Simulation summary

compound & symmetry & system & method & remark & result \\
\hline
GeSi2O6 & C2, No. 5 & [100] axis strained uniaxially by -3% & PBEsol & doubtful & reciprocal of the direction-averaged inverse hole effective mass 4.342 m_e \\
Zr3HfO8 & P-4m2, No. 115 & biaxially strained by -3% in the (001) plane & AM05 & doubtful & reciprocal of the direction-averaged inverse hole effective mass 1.148 m_e \\
BST 50/50 (BaSrTi2O6) & I4mm, No. 107 & biaxially strained by -1.2% in the (001) plane & PBEsol & doubtful & reciprocal of the direction-averaged inverse hole effective mass 1.176 m_e \\
Sr2HfGeO6 & Fm-3m & - & LDA & doubtful & reciprocal of the direction-averaged inverse hole effective mass 1.129 m_e \\
W4S7Te & P3m1, No. 156 & [11-20] axis strained uniaxially by +1.5% & PBE+D3(BJ) & doubtful: the gap is so narrow that the bands may be inverted & reciprocal of the direction-averaged inverse hole effective mass 0.886 m_e \\
Ge2AlTaO6 & P4/mmm, No. 123 & - & PBE & doubtful & reciprocal of the direction-averaged inverse hole effective mass 1.792 m_e \\
BaPbHf2O6 & P4/mmm & -2.4% biaxial strain in the (001) plane & vdW-DF & doubtful & reciprocal of the direction-averaged inverse hole effective mass 0.532 m_e \\
CdI2-type hafnium(IV) selenide & - & shear strain of +1.2% between the [11-20] and [0001] directions & rev-vdW-DF2 & - & reciprocal of the direction-averaged inverse hole effective mass 0.260 m_e; energy difference ΔE with respect to the unstrained lattice 0.123 meV/atom; shearing stress (τ) 0.135 GPa \\